DFT results

| Compound | Symmetry | Functional | E$_f$ [eV per atom] |
|---|---|---|---|
| ordered Zr$_{1.5}$Ti$_{0.5}$Ni$_2$InSb | C2, #5 | PBEsol | -0.6 |